First-principles data

Ga2AuPdZr2 (space group P-6m2), 1:1 superlattice by DFT (r2SCAN) => E_f -0.7 eV atom⁻¹
NaTmS2 (space group R-3m) by DFT (PBEsol) => E_f -1.7 eV atom⁻¹
Ni5Fe (space group Cmmm) by r2SCAN-L (remark: doubtful: it includes the strain energy of another functional's geometry) => E_f -0.1 eV atom⁻¹
SnIr2Ge (space group P-3m1), 4:4 superlattice by DFT (PBEsol) => E_f -0.2 eV atom⁻¹
W4Ir2PtAg (space group Pmm2) by SevenNet-0 (machine-learned potential) => E_f -0.1 eV atom⁻¹
NiW4 (space group I4/m) by DFT (r2SCAN) (remark: doubtful: it includes the strain energy of another functional's geometry) => E_f 0.2 eV atom⁻¹
Lu4Sb2BiAs (space group R-3m), 1:1 superlattice by AM05 (remark: doubtful: it includes the strain energy of another functional's geometry) => E_f -1.0 eV atom⁻¹
CuAg (space group R-3m) by RPA@r2SCAN => E_f 0.1 eV atom⁻¹